Calculated properties

[r2SCAN+U] orthorhombic Ag2NiScF7 (Imm2): magnetic moment = 0.00 μB/atom